crystal, symmetry, case, method, result
hexagonal Y2Rh3Si, P63/mmc, "neutral vacant rhodium site, 36-atom cell, from the pure elements", DFT-PBEsol, formation energy 2.6 eV
monoclinic Li2YScSe4, P2/m, "hafnium atom occupying a scandium lattice site, 1 in 4", DFT-r2SCAN, ΔE_sub 1.7 eV